Computed values

DFT (r2SCAN) run on Cs₂CrF₆ (No. 225) finished: lattice constant a = 8.943 Å, crystallographic density Dx = 4.009 g/cm3; vs lab value: a = 9.02 Å (K2PtCl6 type)